a mean-field microkinetic model on optB88-vdW//rev-vdW-DF2 (worse than guessing on published processes) gives thermal ALD of Rh on Rh(100) from Rh(hfac)(CO)2, then B2H6 (doses: 10 Pa for 2 s then 100 Pa for 10 s, with 5 s purges, hfac: hexafluoroacetylacetonate) (remark: this model missed its lab check; the model has no sink for the precursor's carbon, so any that stays limits growth; saturation is unsure, as dense layers rebuild the surface; no growth of Rh, with solid B favoured; that may be false, as this functional puts deposition too far uphill) a net number of Rh atoms deposited per unit area per cycle at 200 °C of 0.00 atoms/nm², a net number of Rh atoms deposited per unit area per cycle at 300 °C of 0.00 atoms/nm² and a net number of Rh atoms deposited per unit area per cycle at 400 °C of 0.00 atoms/nm².